thermal (plasma-free) ALD of Mo on Mo(110), Mo(CH2CHCHCH2)3 + NH3 chemistry, doses: 10 Pa for 2 s then 100 Pa for 10 s, with 5 s purges / a mean-field microkinetic model on rev-vdW-DF2 (worse than guessing on published processes) (remark: this model missed its lab check; the precursor already loosens a ligand as it lands; the model has no sink for the precursor's carbon, so any that stays limits growth; no growth of Mo, with solid C favoured; that may be false, as this functional puts deposition too far uphill) / net Mo GPC at 300 °C: 0.00 atoms/nm² / net Mo GPC at 400 °C: 0.0067 atoms/nm²
gas-phase dipolar dissociation e⁻ + Mo(C2H4)(CO) → Mo(C2H4)⁻ + CO⁺ + e⁻ / PBE0-D3(BJ)//ωB97X-D3(BJ) (remark: not checked against measurements; a ground state's spin is unsure) / minimum energy thermochemically required for the reaction at 0 K: 14.92 eV
aminated m-HfO2(001) (3.8 μ-NH2 nm⁻², 3.8 μ-OH nm⁻²), Cl atom (bonded to Hf of the surface; accepting an H bond from N, accepting an H bond from O) of reacted SiMe3Cl (split into C3H9Si (on N) and Cl (on Hf)), surface coverage 0.95 nm⁻² / HSE06 ΔSCF on r²SCAN+rVV10 geometries (remark: its lab check passed, but had no case like this; the surface is metastable, as it has a lower form; other products may be lower) / EB(Cl 2p3/2) (adsorbate-free surface E_vac = 0, calibrated to one experimental line): 202.10 eV
formation of TaBr* and HBr* from TaBr2* and H* on the nitrogen-terminated (10-11) facet of ε-TaN / harmonic transition-state theory on r²SCAN+rVV10//rev-vdW-DF2 (remark: the same calculation in rev-vdW-DF2 missed its lab check on barriers; only an estimate, as no saddle converged) / log10 of the forward rate constant in s⁻¹ at 200 °C, per site at unit coverages: -20.8 / log10 of the forward rate constant in s⁻¹ at 300 °C, per site at unit coverages: -14.6 / log10 of the forward rate constant in s⁻¹ at 400 °C, per site at unit coverages: -10.3 / log10 of the backward rate constant in site⁻¹ s⁻¹ at 300 °C and unit coverages: 6.5
methylated amorphous SiO2 (a model of SiOCH), with 2.8 Si-CH3 and 1.4 OH per nm², carrying the product of C-H* + RuO4 → C-(RuO4·H)*, reaction RuO2(OH)(μ-O)* + H2 → RuHO(OH)2(μ-O)*, 1.45 nm² cell, gas at 10 Pa / transition-state theory on ωB97M-V//r²SCAN+rVV10 (remark: not checked against measurements; one patch of a glass that a learned potential made; the slab may have a lower form) / Arrhenius activation energy for reaction from the adsorbed state (250 °C): 1.27 eV / log10(k/s⁻¹) from the adsorbed state at 250 °C: -1.7 / log10(k_−1/s⁻¹) for the reverse step at 250 °C: -8.1 / log10 of forward reaction events per site per second at 250 °C, disregarding the reverse reaction: -9.8
polar orthorhombic (Pca21) Hf0.5Zr0.5O2 with Gd on 3.12% of the cation sites, Ga on 3.12% of the cation sites and compensating vacancies on 1.56% of the O sites, stress-free, one quasi-random Hf15Zr15GdGaO63 cell, single domain, axis 1 the long one and 3 along the polarization as counted from fluorite / HSE06 (remark: not checked against measurements) / d33: -1.2 pm/V / d31: -3.8 pm/V / d32: -1.8 pm/V / d15: -3.1 pm/V / d24: 8.2 pm/V / d33,f of a substrate-clamped film along the c axis: -2.72 pm/V
inverse spinel dizinc stannate (space group P4122, No. 91), Mg_i, at the chemical-potential limit giving the lowest formation energy, Δμ(Mg) = -3.24 eV (elemental reference) / r²SCAN with HSE06 band edges (remark: a lower state may be missing; the guest may have taken a host atom's site; not checked against measurements) / charge-state +2 formation energy (EF at the VB maximum): -3.36 eV / midgap formation energy: -0.09 eV
hydroxyl-terminated MgO(111) with 13.1 bridging OH groups per square nanometer, surface O atom (bonded to 3 Mg, and to Hf of the adsorbate; 0.1 Å above the adsorbate-free surface's top heavy atom) beside the adsorbed product of the step O-H* + HfCl4 → O-HfCl3* + HCl, surface coverage 1.09 nm⁻² / r²SCAN+rVV10 (remark: the product may have lower forms) / smallest bond length d(O–Mg): 2.04 angstrom / length of the longest oxygen–magnesium bond: 2.11 angstrom / distance from surface O to the bonded Hf atom of the adsorbate: 1.93 angstrom